Simulation summary

Calculations on orthorhombic PdPtTi2Si2 (100) [Pmn2_1, #31] (thickness t = 5.7 Å) with optB86b-vdW yield a WF of 4.7 eV.
With PET-OMat-S (machine-learned potential), we obtain for neutral Li_i in tetragonal InY2N3 [I4/mmm, #139] (30 atoms per supercell, pure elements as reference) an E_f of 1.5 eV.
With DFT-PBEsol, we obtain for Sb_Bi in trigonal Bi2Mg2Ca [P-3m1, #164] (site fraction 1/12) a computed largest gap near EF of 0.595 eV and a computed HOMO-LUMO energy gap ΔEHL of 0.595 eV.
With DFT-PBEsol, we obtain for P_C (site 2 of 2) in trigonal W3Nb2C2N3 [P3m1, #156] (site fraction 1/8) a substitutional energy of 1.0 eV.
Calculations on Bi_Zn in rhombohedral ordered Mg0.6Zn0.4O [R-3m, #166] (site fraction 1/14) with DFT-PBEsol yield a lattice constant a of 3.022 Å, a length of lattice vector c of 37.14 Å, an avg. dopant–NN distance (6 neighbors) of 2.316 Å and a lattice volume change on a per-atom basis of 3.108 %.
Calculations on trigonal GeCSi2O8 [P3, #143] with DFT-PBE yield a cell volume per atom of 14 Å^3/atom.
Calculations on TiMo2Co2Si3 [Cmcm] with RPBE yield a density of electronic states g(E) within roughly 0.4 eV on either side of the Fermi level of 0.519 states/eV per atom.
Calculations on neutral V_Ge (site 1 of 3) in monoclinic ordered Ge1.5Si1.5N4 [Pm, #6] (28 atoms per supercell) with PBE0 yield a computed largest gap near EF of 2.071 eV, a cell spin magnetic moment of 4 μB and a maximum local spin moment of 0.725 μB.
With MS2, we obtain for monoclinic AuRbI3 [C2/m, #12] (remark: doubtful: it includes the strain energy of another functional's geometry) an E_form of -0.8 eV atom⁻¹.
Calculations on the (11-20) surface of Ga2NAs [P3m1] (5.4 Å film) with DFT-PBEsol yield an E_vac − E_VBM of 5.1 eV.
Calculations on N_S in erlichmanite (OsS2) (site fraction 1/32) with DFT-PBEsol (remark: doubtful) yield a density of electronic states g(E) within roughly 0.4 eV on either side of the Fermi level of 0.164 states/eV per atom.
With RPBE, we obtain for the (110) surface of MnCoB4 [Pmm2] (9.4 Å film) (remark: doubtful: it includes the strain energy of another functional's geometry) a surface energy of 2.2 J/m^2.